Calculated properties

DFT-HSE06 gives a N_O-V_O pair in alpha-Al2O3 (R-3c) (charge 0, spin 1/2, about C1 symmetry, nucleus: Al with 5 O at 1.84 to 1.94 Å, 3.39 Å from the atom with the most spin) (remark: the isotropic part lacks core polarization) a ²⁷Al Fermi contact coupling A_iso of 181 MHz and a b(²⁷Al) = (A∥ − A_iso)/2 of 14.1 MHz. PBEsol on HSE06 geometries gives a V_N-H_i pair in AlN (charge -1, spin 1/2, about C1 symmetry, nucleus: Al with 3 N at 1.90 to 1.92 Å, with the most spin) (remark: the isotropic part lacks core polarization) a ²⁷Al Fermi contact coupling A_iso of 238 MHz and a b(²⁷Al) = (A∥ − A_iso)/2 of 15.8 MHz.